Computed values

InN(11-20) surface without adsorbates, reaction N2H4(g) → N2H3* + H* (dissociative adsorption; N2H3 goes to the In atom and H to the N atom) at two bonded surface atoms (bare In and bare N), 1.40 nm² supercell by rev-vdW-DF2//r2SCAN+rVV10 (remark: r2SCAN+rVV10 missed its lab check on barriers; a higher saddle may lie on the way) => activation barrier from the adsorbed state 1.13 eV, energy of the transition state above the separated reactants -0.72 eV, reverse barrier from an intermediate 0.52 eV
acac/NiAl(100) (Al-terminated), 1.49 nm² cell, acac: acetylacetonate by rev-vdW-DF2 (remark: at best metastable in rev-vdW-DF2; a forced packing, past saturation) => Φ at 4.7 adsorbates per nm² 3.37 eV, q_Bader per adsorbate (average, 4.7 nm⁻²) -1.55 e
the aqueous cleavage of the Si-Si bond of Si(SiH3)(OH)2-SiH3 (a cluster model of silicon) by HF2⁻, 6 further explicit waters, etchant at 1 mol/L, associative path by LC-ωPBE-D3(BJ)/SMD//B3LYP-D4 (remark: this method missed its lab check) => maximum Gibbs energy rise from the reactants or any minimum to a later transition state at 25 °C 73.2 kJ/mol, log10 of the reaction rate per bond in 1/s from the Eyring equation at 25 °C with 1 M etchant 0.0
2H-Se2W (P63/mmc, #194), oxygen-vacancy pair (O_Se–Va_W), 2H polytype, at the measured lattice, charge -3, Cs symmetry, local vibrational mode: the highest of 4 by DFT-r2SCAN => harmonic ¹⁶O → ¹⁸O isotope shift for the defect O atom -32.2 cm^-1
m-HfO2, oxygen-site bromine (Br_O), charge 0, spin 1/2, on the O site with 3 Hf at a mean 2.08 Å, about C1 symmetry, nucleus: Hf with 7 O at 2.05 to 2.26 Å, 5.48 Å from the atom with the most spin by DFT-HSE06 (remark: hardly checked against measurements for such a metal; the orbital term is left out, and may be large; the isotropic part lacks core polarization) => ¹⁷⁷Hf HFC principal value Aii (lowest in magnitude) 10.9 MHz, intermediate-magnitude principal value of the ¹⁷⁷Hf hyperfine tensor 11.5 MHz, largest-magnitude principal value of the ¹⁷⁷Hf hyperfine tensor 11.8 MHz
SiO2(101) (α-cristobalite, 4.9 OCH3 nm⁻²), C atom (in C2H5S; bonded to 2 H, C and S) of reacted EtSH (split into C3H8S (with CH3 from the slab, with no bond to the surface) and H (on O)), coverage = 0.61/nm2 by r2SCAN on r2SCAN+rVV10 geometries (remark: other products may be lower) => initial-state Bader charge of C (no core hole) -0.10 e, atoms-in-molecules (AIM) charge on C with the core vacancy present and its charge counted -1.08 e, ΔN_Bader of the adsorbate (core-hole state minus ground state, overestimates charge transfer) 0.20
aqueous-phase reaction of HF plus H3O⁺ with the tin silicate model cluster SnF3–OSi(OH)3 that breaks the Sn–O bond, 3 additional explicit water molecules, 1 M preassociated etchant, incoming ligand binds to the metal first by LC-ωPBE-D3(BJ)/SMD//B3LYP-D4 (remark: this method missed its lab check; the metal has fewer neighbors than in many solids, so may react far more easily than its film; the metal may hold too few waters; ωB97M-V's barriers on metals are below measured ones; forms with a further bridge, which can be much lower, were left out) => maximum Gibbs energy rise from the reactants or any minimum to a later transition state at 25 °C 40.0 kJ/mol, per-bond log10 TST rate (rate in s⁻¹) for 1 M preassociated etchant at T = 25 °C 5.8
amorphous Ga-Zn-O with Ga:Zn = 2:1, O atom (bonded to 2 Ga and 1 Zn; 2.69 Å from the defect) at interstitial H (charge -1; as H on metal; nearest metals Ga at 1.6 Å, Zn at 1.8 Å, Ga at 3.0 Å, Ga at 3.1 Å and Ga at 3.2 Å) by HSE06 on r2SCAN geometries (remark: such values missed their lab check; a learned potential made the glass; usually not the lowest form at this charge; includes a lasting rearrangement of the glass) => C_Q(¹⁷O) 5.15 MHz
bixbyite In2O3 (Ia-3), Mg on In's site next to Zr on In's site, charge +1, spin 1/2, on the In site with 6 O at a mean 2.18 Å and the In site with 6 O at a mean 2.19 Å, about C1 symmetry, nucleus: Zr with 6 O at 2.05 to 2.20 Å, part of the defect, 4.98 Å from the atom with the most spin by PBEsol on HSE06 geometries (remark: the isotropic part is numerically unsure by about 3 MHz; the isotropic part lacks core polarization) => isotropic hyperfine parameter a for zirconium-91 -0.13 MHz
1L MoS2 covered by amorphous HfO2, Hf atom (bonded to 5 O at 1.97 to 2.25 Å and 1 F at 2.07 Å; bonded to the added F; 2.2 Å into the amorphous HfO2 from the interface) at an O vacancy with added F (charge +1; 1.0 Å into the amorphous HfO2 from the interface) in a stack by PBEsol ΔSCF on HSE06+D3(BJ) geometries (remark: atoms' shifts narrowly missed their lab check; one small model of the interface; the frozen core made Hf's shifts 21% too large in test molecules) => Hf 4f chemical shift from the average binding energy in the bulk-like region of the amorphous HfO2 in the absence of the defect 0.53 eV, Hf 4f core-level shift in the initial-state approximation, relative to the average for atoms inside the amorphous HfO2 in the absence of the defect 0.50 eV, core-hole screening part of the hafnium 4f XPS peak shift from the mean position inside the defect-free amorphous HfO2 layer 0.03 eV
sixfold-coordinated site on ScF3(100), ligand transfer F* + TiCl4 → Cl* + TiFCl3, which hands Cl to a top Sc atom (originally bonded to 6 F), 1.62 nm² supercell by r2SCAN+rVV10 => interatomic Cl-Sc distance in the activated complex (bond made by the reaction) 2.69 angstrom, interatomic Ti-F distance in the activated complex (bond made by the reaction) 1.80 angstrom, r(Ti-Cl) at the TS, bond broken 3.26 angstrom, r(F-Sc) at the TS, bond broken 2.29 angstrom, lower bound on the imaginary-mode wavenumber of the transition state 26 cm^-1
reaction Ta((CH3)3CN)(N(CH3)2)3(NH2)* → Ta((CH3)3CN)(N(CH3)2)3* + NH2* on N-terminated ε-TaN(10-11) by harmonic transition-state theory on optB88-vdW//rev-vdW-DF2 (remark: the same calculation in rev-vdW-DF2 missed its lab check on barriers) => log10 kf(200 °C) in s⁻¹ 9.5, log10 kf(300 °C) in s⁻¹ 9.9, log10 kf(400 °C) in s⁻¹ 10.2, log10 of the reverse rate constant in s⁻¹ at 300 °C, per site at unit coverages -0.1
Al(CH3)3Cl* → Al(CH3)2Cl* + CH3* on Rh(100) by RPBE//rev-vdW-DF2 (remark: further bonds break past the saddle) => barrier height from the adsorbed reactant to the transition state 0.19 eV
bilayer of H-MoSeTe (Te-Mo-Se from the bottom) on H-MoSeTe (Se-Mo-Te from the bottom) sliding from AbA BcB to AbA CaC stacking, registry given bottom first, anions in caps by HSE06-D3(BJ) on r2SCAN+rVV10 geometries (remark: not checked against measurements) => change in the electrostatic potential jump, upper minus lower vacuum 58.9 mV, switchable vertical polarization in 2D (half the absolute difference in areal dipole density between the two states) 0.261 pC/m
reaction Ni(CO)4* → Ni(CO)3* + CO* on Si-terminated NiSi2(111) precovered with 2.6 N(CH3)2 per nm², supercell area of 1.15 nm² by rev-vdW-DF2 => Ni–C distance in the transition state, breaking bond 1.92 angstrom, absolute value of the transition-state imaginary frequency, frozen slab 103 cm^-1, net Bader charge on the adsorbate in the activated complex -1.49 e, zero-point energy contribution to the forward activation barrier -0.07 eV
vitreous WO3, one Ar atom, site of lowest insertion energy in one supercell, nearest atom of the unperturbed glass 3.2 Å from its center, tightest contact Ar–O 3.26 Å by r2SCAN+rVV10 (remark: not checked against measurements; a learned potential made the glass; bonds of the glass change; its cells are open ones, with large voids; counted from a lower form of the glass) => insertion energy (from the gas phase, negative when bound) -0.25 eV, E_sol(with ZPE) − E_sol(without ZPE) 0.01 eV